Relaxed structures from a DFT study of Ru substituting for Mo at the (114)[1-10] symmetric tilt grain boundary in C11b MoSi2

They can include metastable forms and reference structures, such as a clean host or a free molecule. Learned potentials proposed many of the starting structures, and made any amorphous part.

A periodic cell (Mo47RuSi96), relaxed in r2SCAN with the first 24 atoms held:
144
Lattice="6.792 -5.9819 0 6.792 5.9819 0 0 0 24.0344" pbc="T T T"
Si 7.597 -3.349 0.242
Si 5.333 2.633 0.242
Si 9.861 2.633 0.242
Mo 2.32 -0.952 0.492
Mo 6.848 -0.952 0.492
Mo 11.376 -0.952 0.492
Si 2.655 1.518 0.981
Si 7.183 1.518 0.981
Si 11.711 1.518 0.981
Si 4.716 -1.73 1.651
Si 9.244 -1.73 1.651
Si 6.98 4.252 1.651
Si 2.054 0.121 22.04
Si 6.582 0.121 22.04
Si 11.11 0.121 22.04
Si 6.552 -2.538 22.349
Si 4.288 3.444 22.349
Si 8.816 3.444 22.349
Mo 6.556 -5.119 22.925
Mo 4.292 0.863 22.925
Mo 8.82 0.863 22.925
Si 4.53 -1.563 23.307
Si 9.058 -1.563 23.307
Si 6.794 4.419 23.307
Mo 7.051 -5.204 2.065
Mo 4.786 0.777 2.066
Mo 9.315 0.779 2.066
Si 6.976 -2.638 2.559
Si 4.712 3.343 2.558
Si 9.24 3.344 2.56
Si 2.496 -0.055 3.008
Si 7.024 -0.054 3.01
Si 11.553 -0.054 3.008
Mo 4.749 -3.48 3.515
Mo 9.277 -3.482 3.513
Mo 7.013 2.501 3.516
Si 4.758 -0.908 4.055
Si 9.286 -0.908 4.05
Si 7.022 5.073 4.053
Si 7.016 -4.339 4.491
Si 4.753 1.642 4.492
Si 9.28 1.645 4.491
Mo 2.5 -1.78 5
Mo 7.029 -1.778 4.997
Mo 11.556 -1.779 4.993
Si 2.499 0.772 5.507
Si 7.025 0.778 5.514
Si 11.557 0.777 5.505
Si 4.765 -2.631 5.977
Si 9.293 -2.639 5.963
Si 7.029 3.349 5.98
Mo 0.242 -0.067 6.475
Mo 4.768 -0.068 6.478
Mo 9.299 -0.066 6.476
Si 7.036 -3.477 7.004
Si 4.773 2.499 7.003
Si 9.298 2.508 7.009
Si 2.504 -0.915 7.484
Si 7.036 -0.903 7.484
Si 11.566 -0.91 7.469
Mo 2.503 1.628 7.963
Mo 7.04 1.629 7.978
Mo 11.561 1.631 7.966
Si 9.31 -1.782 8.424
Si 4.771 -1.759 8.482
Si 7.034 4.22 8.484
Si 7.045 -5.202 8.916
Si 4.785 0.768 8.922
Si 9.309 0.779 8.891
Mo 7.04 -2.629 9.421
Mo 4.762 3.341 9.403
Mo 9.284 3.324 9.438
Si 2.512 -0.141 10.036
Si 11.59 -0.125 9.999
Si 7.058 -0.127 10.091
Si 4.811 -3.468 10.331
Si 9.333 -3.48 10.325
Si 7.057 2.527 10.367
Ru 9.389 -0.937 10.734
Mo 4.818 -0.887 10.917
Mo 7.058 5.117 10.916
Si 6.816 -4.401 11.304
Si 9.012 1.389 11.304
Si 4.532 1.556 11.288
Si 3.644 -2.662 12.181
Si 8.287 -2.539 12.194
Si 5.963 3.387 12.26
Mo 11.27 0.935 12.474
Mo 2.201 0.986 12.508
Mo 6.622 1.006 12.58
Si 1.867 -1.506 13.03
Si 6.391 -1.502 13.023
Si 10.9 -1.525 13.007
Si 6.585 -4.247 13.668
Si 8.807 1.742 13.665
Si 4.321 1.752 13.671
Mo 4.242 -0.779 14.068
Mo 8.781 -0.783 14.055
Mo 6.528 5.218 14.087
Si 4.32 -3.337 14.545
Si 8.855 -3.33 14.553
Si 6.581 2.653 14.582
Si 2.025 0.064 15.032
Si 6.54 0.066 15.027
Si 11.079 0.058 15.015
Mo 6.562 -2.491 15.514
Mo 4.295 3.49 15.543
Mo 8.827 3.488 15.531
Si 6.561 -5.067 16.064
Si 4.295 0.913 16.066
Si 8.823 0.912 16.06
Si 4.303 -1.642 16.499
Si 8.827 -1.637 16.496
Si 6.565 4.343 16.512
Mo 2.03 1.783 17.008
Mo 6.561 1.779 17.017
Mo 11.087 1.781 17
Si 2.038 -0.777 17.522
Si 6.565 -0.779 17.52
Si 11.091 -0.777 17.522
Si 6.564 -3.352 17.988
Si 4.302 2.632 17.992
Si 8.83 2.629 17.992
Mo 4.301 0.062 18.485
Mo 8.827 0.064 18.484
Mo 13.357 0.066 18.489
Si 4.304 -2.508 19.017
Si 8.832 -2.507 19.018
Si 6.568 3.474 19.022
Si 2.042 0.906 19.486
Si 6.569 0.905 19.489
Si 11.097 0.905 19.485
Mo 2.047 -1.638 19.981
Mo 6.574 -1.637 19.979
Mo 11.103 -1.637 19.982
Si 6.576 -4.231 20.488
Si 8.84 1.75 20.489
Si 4.312 1.75 20.489
Si 4.308 -0.781 20.927
Si 8.835 -0.78 20.927
Si 6.572 5.202 20.928
Mo 4.324 -3.347 21.427
Mo 8.852 -3.347 21.428
Mo 6.588 2.634 21.429

A periodic cell (Mo47RuSi96), relaxed in r2SCAN with the first 24 atoms held:
144
Lattice="6.792 -5.9819 0 6.792 5.9819 0 0 0 24.0344" pbc="T T T"
Si 7.597 -3.349 0.242
Si 5.333 2.633 0.242
Si 9.861 2.633 0.242
Mo 2.32 -0.952 0.492
Mo 6.848 -0.952 0.492
Mo 11.376 -0.952 0.492
Si 2.655 1.518 0.981
Si 7.183 1.518 0.981
Si 11.711 1.518 0.981
Si 4.716 -1.73 1.651
Si 9.244 -1.73 1.651
Si 6.98 4.252 1.651
Si 2.054 0.121 22.04
Si 6.582 0.121 22.04
Si 11.11 0.121 22.04
Si 6.552 -2.538 22.349
Si 4.288 3.444 22.349
Si 8.816 3.444 22.349
Mo 6.556 -5.119 22.925
Mo 4.292 0.863 22.925
Mo 8.82 0.863 22.925
Si 4.53 -1.563 23.307
Si 9.058 -1.563 23.307
Si 6.794 4.419 23.307
Mo 7.049 -5.2 2.061
Mo 4.785 0.783 2.061
Mo 9.313 0.783 2.061
Si 6.974 -2.632 2.558
Si 4.71 3.349 2.559
Si 9.238 3.35 2.559
Si 2.493 -0.047 3.01
Si 7.021 -0.046 3.01
Si 11.549 -0.048 3.009
Mo 4.746 -3.473 3.51
Mo 9.273 -3.473 3.511
Mo 7.01 2.509 3.512
Si 4.753 -0.897 4.052
Si 9.281 -0.898 4.052
Si 7.017 5.083 4.053
Si 7.012 -4.329 4.49
Si 4.747 1.654 4.492
Si 9.275 1.654 4.491
Mo 2.494 -1.766 4.992
Mo 7.023 -1.767 4.988
Mo 11.551 -1.766 4.993
Si 2.491 0.792 5.51
Si 7.021 0.792 5.51
Si 11.549 0.79 5.505
Si 4.758 -2.618 5.973
Si 9.286 -2.617 5.977
Si 7.021 3.363 5.979
Mo 0.233 -0.052 6.472
Mo 9.291 -0.05 6.469
Mo 4.76 -0.048 6.468
Si 7.025 -3.461 6.997
Si 4.762 2.52 7.008
Si 9.29 2.521 7.007
Si 2.497 -0.891 7.477
Si 7.028 -0.888 7.471
Si 11.553 -0.893 7.476
Mo 11.551 1.648 7.955
Mo 2.499 1.652 7.965
Mo 7.026 1.653 7.97
Si 4.763 -1.739 8.464
Si 9.293 -1.737 8.472
Si 7.025 4.24 8.481
Si 7.033 -5.187 8.91
Si 4.772 0.796 8.914
Si 9.299 0.79 8.915
Mo 7.019 -2.621 9.384
Mo 4.753 3.361 9.429
Mo 9.284 3.361 9.419
Si 2.499 -0.109 10.02
Si 7.04 -0.116 10.045
Si 11.569 -0.103 10.022
Si 4.817 -3.442 10.324
Si 9.289 -3.422 10.357
Si 7.067 2.544 10.352
Mo 4.793 -0.859 10.889
Mo 9.332 -0.878 10.897
Mo 7.065 5.131 10.919
Si 6.849 -4.376 11.281
Si 4.53 1.559 11.285
Si 9.08 1.555 11.308
Si 3.73 -2.63 12.219
Si 5.915 3.376 12.219
Si 8.331 -2.564 12.355
Mo 2.203 0.979 12.53
Mo 6.728 0.957 12.543
Mo 11.38 0.987 12.454
Si 6.364 -1.539 12.929
Si 1.868 -1.521 12.997
Si 10.841 -1.449 12.999
Si 6.633 -4.241 13.665
Si 8.884 1.616 13.695
Si 4.344 1.739 13.667
Mo 4.276 -0.785 14.069
Mo 6.526 5.199 14.067
Ru 8.75 -0.857 14.247
Si 4.355 -3.359 14.538
Si 8.877 -3.385 14.61
Si 6.616 2.63 14.552
Si 2.034 0.024 15.026
Si 6.547 0.039 15.022
Si 11.084 0.054 14.997
Mo 6.581 -2.51 15.541
Mo 4.298 3.489 15.528
Mo 8.847 3.458 15.521
Si 6.57 -5.086 16.062
Si 4.31 0.9 16.066
Si 8.829 0.903 16.098
Si 4.318 -1.658 16.495
Si 6.578 4.324 16.497
Si 8.83 -1.673 16.561
Mo 2.047 1.761 17.015
Mo 6.572 1.763 17.005
Mo 11.09 1.761 16.999
Si 2.048 -0.798 17.518
Si 6.572 -0.79 17.522
Si 11.103 -0.788 17.518
Si 6.57 -3.364 17.989
Si 4.313 2.619 17.993
Si 8.838 2.623 17.992
Mo 4.309 0.05 18.486
Mo 8.835 0.051 18.488
Mo 13.366 0.052 18.485
Si 4.311 -2.519 19.018
Si 8.839 -2.524 19.034
Si 6.575 3.465 19.018
Si 2.048 0.89 19.492
Si 6.573 0.896 19.49
Si 11.105 0.896 19.485
Mo 2.052 -1.647 19.978
Mo 6.58 -1.646 19.982
Mo 11.109 -1.645 19.981
Si 6.579 -4.238 20.489
Si 4.317 1.744 20.49
Si 8.844 1.746 20.491
Si 4.312 -0.786 20.927
Si 8.839 -0.786 20.932
Si 6.575 5.196 20.927
Mo 4.327 -3.352 21.426
Mo 8.855 -3.353 21.429
Mo 6.591 2.631 21.426

A periodic cell (Mo47RuSi96), relaxed in r2SCAN with the first 24 atoms held:
144
Lattice="6.792 -5.9819 0 6.792 5.9819 0 0 0 24.0344" pbc="T T T"
Si 7.597 -3.349 0.242
Si 5.333 2.633 0.242
Si 9.861 2.633 0.242
Mo 2.32 -0.952 0.492
Mo 6.848 -0.952 0.492
Mo 11.376 -0.952 0.492
Si 2.655 1.518 0.981
Si 7.183 1.518 0.981
Si 11.711 1.518 0.981
Si 4.716 -1.73 1.651
Si 9.244 -1.73 1.651
Si 6.98 4.252 1.651
Si 2.054 0.121 22.04
Si 6.582 0.121 22.04
Si 11.11 0.121 22.04
Si 6.552 -2.538 22.349
Si 4.288 3.444 22.349
Si 8.816 3.444 22.349
Mo 6.556 -5.119 22.925
Mo 4.292 0.863 22.925
Mo 8.82 0.863 22.925
Si 4.53 -1.563 23.307
Si 9.058 -1.563 23.307
Si 6.794 4.419 23.307
Mo 7.041 -5.203 2.067
Mo 4.776 0.779 2.067
Mo 9.305 0.779 2.067
Si 6.966 -2.636 2.555
Si 4.703 3.346 2.556
Si 9.231 3.347 2.556
Si 2.484 -0.051 3.006
Si 11.54 -0.052 3.005
Si 7.012 -0.05 3.004
Mo 4.735 -3.476 3.514
Mo 9.262 -3.476 3.515
Mo 6.999 2.504 3.515
Si 4.737 -0.903 4.048
Si 9.269 -0.903 4.048
Si 7.003 5.077 4.05
Si 6.997 -4.334 4.481
Si 4.733 1.651 4.487
Si 9.262 1.651 4.487
Mo 2.48 -1.772 4.994
Mo 7.006 -1.77 5.002
Mo 11.533 -1.773 4.995
Si 2.475 0.785 5.506
Si 7.003 0.792 5.499
Si 11.529 0.783 5.501
Si 4.739 -2.623 5.97
Si 9.267 -2.624 5.971
Si 7.003 3.358 5.971
Mo 0.213 -0.055 6.473
Mo 4.744 -0.057 6.473
Mo 9.265 -0.061 6.473
Si 7.001 -3.485 6.973
Si 4.738 2.514 7.004
Si 9.267 2.514 7.001
Si 7.003 -0.892 7.447
Si 2.47 -0.895 7.47
Si 11.534 -0.898 7.468
Mo 7 1.632 7.965
Mo 2.448 1.657 7.976
Mo 11.548 1.651 7.963
Si 9.277 -1.755 8.454
Si 4.724 -1.746 8.455
Si 6.998 4.228 8.475
Si 7.005 -5.212 8.906
Si 4.745 0.785 8.909
Si 9.267 0.785 8.905
Ru 6.981 -2.638 9.339
Mo 4.72 3.349 9.403
Mo 9.265 3.353 9.399
Si 2.488 -0.119 10.031
Si 7.016 -0.102 10.009
Si 11.526 -0.118 10.024
Si 4.773 -3.455 10.328
Si 7.044 2.548 10.338
Si 9.276 -3.425 10.365
Mo 4.811 -0.894 10.866
Mo 9.258 -0.882 10.856
Mo 7.032 5.136 10.899
Si 6.825 -4.378 11.294
Si 4.528 1.548 11.287
Si 9.074 1.56 11.292
Si 3.747 -2.625 12.265
Si 5.984 3.359 12.257
Si 8.356 -2.605 12.375
Mo 2.208 0.967 12.509
Mo 6.733 0.959 12.505
Mo 11.309 0.959 12.478
Si 1.881 -1.519 13.002
Si 6.425 -1.524 12.986
Si 10.944 -1.505 13.029
Si 6.616 -4.254 13.679
Si 4.345 1.719 13.675
Si 8.866 1.716 13.677
Mo 4.292 -0.786 14.075
Mo 8.819 -0.781 14.106
Mo 6.551 5.205 14.081
Si 8.897 -3.361 14.607
Si 4.362 -3.346 14.567
Si 6.621 2.638 14.57
Si 2.056 0.045 15.029
Si 6.577 0.051 15.026
Si 11.111 0.055 15.032
Mo 6.593 -2.504 15.529
Mo 4.33 3.479 15.536
Mo 8.856 3.48 15.525
Si 6.588 -5.08 16.073
Si 4.327 0.902 16.07
Si 8.851 0.905 16.074
Si 4.331 -1.649 16.505
Si 8.856 -1.647 16.521
Si 6.595 4.331 16.512
Mo 2.057 1.77 17.017
Mo 6.583 1.773 17.011
Mo 11.112 1.773 17.008
Si 2.06 -0.787 17.525
Si 6.586 -0.785 17.527
Si 11.116 -0.785 17.528
Si 6.586 -3.357 17.994
Si 4.323 2.623 17.998
Si 8.85 2.624 17.994
Mo 4.319 0.057 18.488
Mo 8.847 0.058 18.492
Mo 13.376 0.058 18.489
Si 4.32 -2.513 19.021
Si 8.848 -2.514 19.025
Si 6.584 3.469 19.023
Si 2.057 0.899 19.493
Si 6.584 0.901 19.49
Si 11.112 0.901 19.49
Mo 2.059 -1.641 19.981
Mo 6.586 -1.641 19.981
Mo 11.115 -1.641 19.983
Si 6.585 -4.234 20.491
Si 4.322 1.747 20.491
Si 8.85 1.747 20.491
Si 4.316 -0.784 20.929
Si 8.844 -0.783 20.93
Si 6.58 5.199 20.93
Mo 8.858 -3.35 21.43
Mo 4.331 -3.35 21.428
Mo 6.594 2.632 21.428

A periodic cell (Mo47RuSi96), relaxed in r2SCAN with the first 24 atoms held:
144
Lattice="6.792 -5.9819 0 6.792 5.9819 0 0 0 24.0344" pbc="T T T"
Si 7.597 -3.349 0.242
Si 5.333 2.633 0.242
Si 9.861 2.633 0.242
Mo 2.32 -0.952 0.492
Mo 6.848 -0.952 0.492
Mo 11.376 -0.952 0.492
Si 2.655 1.518 0.981
Si 7.183 1.518 0.981
Si 11.711 1.518 0.981
Si 4.716 -1.73 1.651
Si 9.244 -1.73 1.651
Si 6.98 4.252 1.651
Si 2.054 0.121 22.04
Si 6.582 0.121 22.04
Si 11.11 0.121 22.04
Si 6.552 -2.538 22.349
Si 4.288 3.444 22.349
Si 8.816 3.444 22.349
Mo 6.556 -5.119 22.925
Mo 4.292 0.863 22.925
Mo 8.82 0.863 22.925
Si 4.53 -1.563 23.307
Si 9.058 -1.563 23.307
Si 6.794 4.419 23.307
Mo 7.058 -5.203 2.067
Mo 4.795 0.779 2.065
Mo 9.323 0.779 2.066
Si 6.982 -2.638 2.56
Si 4.718 3.344 2.561
Si 9.246 3.345 2.561
Si 2.504 -0.054 3.011
Si 7.033 -0.054 3.009
Si 11.561 -0.055 3.01
Mo 4.759 -3.482 3.514
Mo 9.286 -3.481 3.514
Mo 7.023 2.501 3.515
Si 4.769 -0.908 4.052
Si 9.298 -0.909 4.053
Si 7.034 5.074 4.056
Si 7.029 -4.34 4.494
Si 4.763 1.643 4.493
Si 9.292 1.643 4.493
Mo 2.513 -1.779 5
Mo 7.042 -1.78 4.997
Mo 4.777 4.202 5
Si 2.515 0.776 5.514
Si 7.042 0.777 5.507
Si 11.57 0.776 5.51
Si 4.781 -2.636 5.976
Si 9.308 -2.638 5.98
Si 7.044 3.35 5.981
Mo 0.258 -0.066 6.481
Mo 4.787 -0.068 6.468
Mo 9.314 -0.07 6.475
Si 7.055 -3.485 7.009
Si 4.79 2.499 7.011
Si 9.317 2.503 7.008
Si 2.526 -0.908 7.488
Si 7.053 -0.913 7.471
Si 11.583 -0.914 7.479
Mo 2.531 1.625 7.983
Mo 7.058 1.631 7.966
Mo 11.581 1.628 7.966
Si 4.793 -1.77 8.457
Si 9.319 -1.759 8.469
Si 7.055 4.226 8.487
Si 7.073 -5.211 8.931
Si 4.816 0.751 8.906
Si 9.329 0.774 8.914
Mo 7.057 -2.655 9.424
Mo 4.778 3.331 9.431
Mo 9.307 3.34 9.428
Si 7.092 -0.119 10.018
Si 11.588 -0.13 10.029
Si 2.563 -0.139 10.099
Si 4.812 -3.469 10.341
Si 9.356 -3.438 10.331
Si 7.083 2.521 10.343
Mo 4.912 -0.934 10.867
Mo 9.366 -0.888 10.901
Mo 7.088 5.113 10.923
Si 6.816 -4.433 11.313
Si 4.505 1.452 11.286
Si 9.085 1.543 11.298
Si 3.734 -2.597 12.231
Si 8.225 -2.615 12.218
Si 5.952 3.339 12.209
Mo 6.71 0.949 12.513
Mo 11.264 0.954 12.514
Ru 2.129 1.054 12.631
Si 1.855 -1.463 12.988
Si 6.36 -1.52 13.009
Si 10.905 -1.525 13.028
Si 6.565 -4.243 13.685
Si 8.834 1.746 13.656
Si 4.277 1.758 13.67
Mo 8.758 -0.779 14.071
Mo 4.229 -0.749 14.05
Mo 6.468 5.196 14.084
Si 4.308 -3.33 14.561
Si 8.828 -3.314 14.587
Si 6.573 2.645 14.555
Si 1.99 0.061 15.02
Si 6.535 0.067 15.016
Si 11.054 0.067 15.028
Mo 6.544 -2.491 15.52
Mo 4.277 3.486 15.525
Mo 8.809 3.493 15.513
Si 6.54 -5.077 16.066
Si 4.277 0.918 16.058
Si 8.807 0.915 16.06
Si 4.281 -1.633 16.49
Si 8.812 -1.634 16.509
Si 6.547 4.34 16.504
Mo 8.805 -4.201 17.003
Mo 6.545 1.781 17.004
Mo 11.071 1.784 17.005
Si 2.023 -0.777 17.519
Si 6.55 -0.775 17.52
Si 11.079 -0.776 17.524
Si 6.55 -3.351 17.991
Si 4.288 2.63 17.992
Si 8.817 2.633 17.986
Mo 4.288 0.066 18.48
Mo 8.817 0.065 18.483
Mo 13.345 0.065 18.486
Si 4.294 -2.506 19.016
Si 8.822 -2.507 19.02
Si 6.558 3.474 19.018
Si 2.031 0.905 19.487
Si 6.56 0.906 19.485
Si 11.088 0.906 19.487
Mo 2.04 -1.637 19.977
Mo 6.567 -1.636 19.977
Mo 11.095 -1.637 19.979
Si 6.57 -4.232 20.489
Si 4.306 1.75 20.488
Si 8.834 1.751 20.488
Si 4.302 -0.78 20.926
Si 8.831 -0.78 20.927
Si 6.567 5.201 20.928
Mo 4.32 -3.347 21.426
Mo 8.848 -3.347 21.427
Mo 6.584 2.635 21.427

A periodic cell (Mo47RuSi96), relaxed in r2SCAN with the first 24 atoms held:
144
Lattice="6.792 -5.9819 0 6.792 5.9819 0 0 0 24.0344" pbc="T T T"
Si 7.597 -3.349 0.242
Si 5.333 2.633 0.242
Si 9.861 2.633 0.242
Mo 2.32 -0.952 0.492
Mo 6.848 -0.952 0.492
Mo 11.376 -0.952 0.492
Si 2.655 1.518 0.981
Si 7.183 1.518 0.981
Si 11.711 1.518 0.981
Si 4.716 -1.73 1.651
Si 9.244 -1.73 1.651
Si 6.98 4.252 1.651
Si 2.054 0.121 22.04
Si 6.582 0.121 22.04
Si 11.11 0.121 22.04
Si 6.552 -2.538 22.349
Si 4.288 3.444 22.349
Si 8.816 3.444 22.349
Mo 6.556 -5.119 22.925
Mo 4.292 0.863 22.925
Mo 8.82 0.863 22.925
Si 4.53 -1.563 23.307
Si 9.058 -1.563 23.307
Si 6.794 4.419 23.307
Mo 7.043 -5.202 2.062
Mo 4.779 0.78 2.062
Mo 9.307 0.78 2.062
Si 6.968 -2.636 2.557
Si 4.704 3.347 2.557
Si 9.232 3.347 2.557
Si 2.485 -0.049 3.009
Si 7.014 -0.05 3.008
Si 11.541 -0.05 3.008
Mo 4.737 -3.477 3.511
Mo 9.265 -3.476 3.512
Mo 7.001 2.506 3.511
Si 4.741 -0.902 4.05
Si 9.27 -0.902 4.051
Si 7.005 5.08 4.051
Si 7 -4.332 4.489
Si 9.264 1.65 4.49
Si 4.736 1.65 4.489
Mo 2.481 -1.771 4.992
Mo 7.009 -1.771 4.992
Mo 11.537 -1.771 4.993
Si 2.477 0.787 5.507
Si 7.006 0.786 5.505
Si 11.533 0.786 5.506
Si 4.742 -2.625 5.972
Si 9.27 -2.623 5.975
Si 7.006 3.359 5.974
Mo 0.216 -0.056 6.47
Mo 4.744 -0.056 6.467
Mo 9.272 -0.056 6.471
Si 7.006 -3.468 7.001
Si 4.743 2.515 7.004
Si 9.271 2.514 7.003
Si 2.479 -0.898 7.47
Si 7.007 -0.898 7.467
Si 11.533 -0.899 7.474
Mo 2.475 1.644 7.967
Mo 7.004 1.644 7.965
Mo 11.53 1.641 7.965
Si 4.738 -1.749 8.46
Si 9.265 -1.748 8.472
Si 7.002 4.234 8.471
Si 7.009 -5.199 8.906
Si 4.745 0.787 8.905
Si 9.274 0.785 8.911
Mo 6.993 -2.63 9.404
Mo 4.728 3.353 9.416
Mo 9.259 3.352 9.409
Si 2.473 -0.116 10.024
Si 7.011 -0.118 10.016
Si 11.532 -0.118 10.031
Si 4.772 -3.443 10.336
Si 9.283 -3.432 10.349
Si 7.039 2.541 10.337
Mo 4.774 -0.866 10.881
Mo 9.289 -0.872 10.911
Mo 7.036 5.117 10.908
Si 6.807 -4.415 11.273
Si 4.522 1.554 11.278
Si 9.065 1.562 11.287
Si 3.74 -2.619 12.259
Si 8.296 -2.622 12.324
Si 5.975 3.356 12.251
Mo 2.187 0.959 12.543
Mo 6.728 0.96 12.522
Mo 11.271 0.968 12.526
Si 6.372 -1.506 12.854
Si 1.864 -1.531 12.989
Si 10.916 -1.513 12.993
Si 6.608 -4.236 13.661
Si 4.345 1.718 13.666
Si 8.87 1.714 13.671
Mo 4.328 -0.798 14.103
Mo 8.793 -0.799 14.124
Mo 6.551 5.217 14.09
Si 8.906 -3.357 14.584
Si 4.353 -3.345 14.565
Si 6.619 2.643 14.571
Si 2.051 0.044 15.024
Si 6.573 0.05 15.015
Si 11.1 0.05 15.024
Mo 4.32 3.478 15.536
Mo 8.86 3.481 15.532
Ru 6.583 -2.515 15.579
Si 6.587 -5.099 16.071
Si 4.328 0.904 16.069
Si 8.847 0.903 16.07
Si 4.317 -1.651 16.517
Si 8.864 -1.647 16.521
Si 6.593 4.326 16.505
Mo 2.039 1.782 17.003
Mo 6.582 1.759 17.009
Mo 11.13 1.784 16.999
Si 2.056 -0.784 17.525
Si 6.584 -0.775 17.539
Si 11.118 -0.783 17.527
Si 6.585 -3.368 18.009
Si 4.323 2.624 17.994
Si 8.85 2.625 17.991
Mo 4.32 0.055 18.48
Mo 8.844 0.056 18.483
Mo 13.374 0.06 18.484
Si 4.32 -2.513 19.021
Si 8.847 -2.513 19.022
Si 6.583 3.468 19.023
Si 2.055 0.897 19.493
Si 6.584 0.905 19.494
Si 11.112 0.899 19.491
Mo 2.059 -1.642 19.977
Mo 6.586 -1.64 19.969
Mo 11.113 -1.642 19.978
Si 6.585 -4.237 20.497
Si 4.322 1.747 20.493
Si 8.849 1.747 20.493
Si 4.313 -0.784 20.931
Si 8.845 -0.784 20.931
Si 6.58 5.196 20.93
Mo 4.331 -3.35 21.422
Mo 8.858 -3.35 21.422
Mo 6.594 2.631 21.423

A slab (Mo47RuSi96, net moment 0.8 μB), relaxed in r2SCAN with the first 24 atoms held:
144
Lattice="6.792 -5.9819 0 6.792 5.9819 0 0 0 35.92" pbc="T T F"
Si 2.052 0.13 16.226
Si 6.58 0.13 16.226
Si 11.108 0.13 16.226
Si 6.548 -2.53 16.537
Si 4.284 3.452 16.537
Si 8.812 3.452 16.537
Mo 6.553 -5.111 17.121
Mo 4.289 0.871 17.121
Mo 8.817 0.871 17.121
Si 4.532 -1.551 17.494
Si 9.06 -1.551 17.494
Si 6.796 4.431 17.494
Si 7.612 -3.339 18.455
Si 5.348 2.643 18.455
Si 9.876 2.643 18.455
Mo 2.321 -0.945 18.718
Mo 6.849 -0.945 18.718
Mo 11.377 -0.945 18.718
Si 2.659 1.523 19.21
Si 7.187 1.523 19.21
Si 11.715 1.523 19.21
Si 4.719 -1.729 19.872
Si 9.247 -1.729 19.872
Si 6.983 4.253 19.872
Si 4.021 -2.664 6.495
Si 8.549 -2.664 6.495
Si 6.285 3.318 6.495
Mo 2.046 0.941 6.883
Mo 6.574 0.941 6.883
Mo 11.102 0.941 6.883
Si 1.989 -1.564 7.262
Si 6.517 -1.564 7.262
Si 11.045 -1.564 7.262
Si 6.567 -4.23 7.66
Si 4.303 1.752 7.66
Si 8.831 1.752 7.66
Mo 4.311 -0.801 8.267
Mo 8.839 -0.801 8.267
Mo 6.575 5.181 8.267
Si 4.335 -3.384 8.798
Si 8.863 -3.384 8.798
Si 6.599 2.598 8.798
Si 2.05 0.057 9.235
Si 6.578 0.057 9.235
Si 11.106 0.057 9.235
Mo 6.578 -2.504 9.715
Mo 4.314 3.478 9.715
Mo 8.842 3.478 9.715
Si 6.58 -5.054 10.209
Si 4.316 0.927 10.209
Si 8.844 0.928 10.209
Si 4.318 -1.641 10.687
Si 8.846 -1.641 10.687
Si 6.582 4.341 10.687
Mo 2.05 1.774 11.224
Mo 6.578 1.774 11.224
Mo 11.106 1.774 11.224
Si 2.052 -0.785 11.707
Si 6.58 -0.785 11.707
Si 11.108 -0.785 11.707
Si 6.58 -3.359 12.182
Si 4.316 2.623 12.182
Si 8.844 2.623 12.182
Mo 4.315 0.063 12.678
Mo 8.843 0.063 12.678
Mo 13.371 0.063 12.678
Si 4.314 -2.508 13.21
Si 8.842 -2.508 13.21
Si 6.578 3.474 13.21
Si 2.051 0.905 13.679
Si 6.579 0.905 13.679
Si 11.107 0.905 13.679
Mo 2.054 -1.634 14.178
Mo 6.582 -1.634 14.178
Mo 11.11 -1.634 14.178
Si 6.581 -4.227 14.678
Si 4.317 1.755 14.678
Si 8.845 1.755 14.678
Si 4.311 -0.773 15.113
Si 8.839 -0.773 15.113
Si 6.575 5.209 15.113
Mo 4.327 -3.341 15.626
Mo 8.854 -3.341 15.626
Mo 6.59 2.64 15.626
Mo 7.046 -5.198 20.283
Mo 4.781 0.784 20.283
Mo 9.309 0.783 20.283
Si 6.972 -2.632 20.783
Si 9.235 3.35 20.781
Si 4.707 3.35 20.783
Si 2.488 -0.045 21.237
Si 7.016 -0.047 21.237
Si 11.544 -0.047 21.237
Mo 4.738 -3.474 21.733
Mo 9.266 -3.473 21.735
Mo 7.002 2.508 21.732
Si 4.745 -0.902 22.273
Si 9.273 -0.903 22.273
Si 7.009 5.08 22.274
Si 7.002 -4.333 22.715
Si 4.739 1.649 22.714
Si 9.267 1.65 22.711
Mo 2.486 -1.768 23.211
Mo 7.012 -1.771 23.215
Mo 11.541 -1.77 23.214
Si 2.479 0.793 23.744
Si 7.007 0.786 23.736
Si 11.535 0.788 23.74
Si 4.749 -2.627 24.2
Si 9.275 -2.629 24.196
Si 7.01 3.355 24.197
Mo 0.218 -0.057 24.69
Mo 4.743 -0.058 24.69
Mo 9.273 -0.06 24.688
Si 7.009 -3.467 25.238
Si 4.748 2.515 25.235
Si 9.277 2.513 25.216
Si 2.483 -0.904 25.703
Si 7.016 -0.896 25.725
Si 11.53 -0.896 25.721
Mo 7.015 1.647 26.18
Mo 11.531 1.646 26.194
Mo 2.481 1.658 26.207
Si 9.273 -1.79 26.646
Si 4.738 -1.774 26.679
Si 7.011 4.206 26.675
Si 7.023 -5.218 27.12
Si 4.787 0.766 27.118
Si 9.278 0.816 27.115
Mo 4.772 3.339 27.645
Mo 9.267 3.357 27.616
Mo 6.979 -2.65 27.65
Si 2.468 -0.089 28.233
Si 7.009 -0.083 28.281
Si 11.518 -0.088 28.28
Si 7.003 2.545 28.642
Si 4.662 -3.419 28.665
Si 9.216 -3.299 28.704
Ru 9.271 -0.846 28.808
Mo 4.728 -0.897 29.027
Mo 7.018 5.082 29.029
Si 6.768 -4.505 29.411
Si 4.397 1.477 29.398
Si 9.056 1.42 29.529
